a free-standing (100) film of 6 cation layers cut from antipolar orthorhombic (Pbca) HfO2, indexed on a 10.0 × 5.2 × 5.0 Å cell, in-plane lattice relaxed, with areas as cut, bare / r2SCAN on r2SCAN+rVV10 geometries (remark: not checked against measurements) / surface energy (mean of both faces): 2.09 J/m2 / energy relative to the bulk monoclinic (P21/c) phase: 616.3 meV per cation / energy of the crystal that it was cut from relative to the bulk monoclinic (P21/c) phase: 44.1 meV per cation / magnitude of the difference between its faces' vacuum levels: 0.00 eV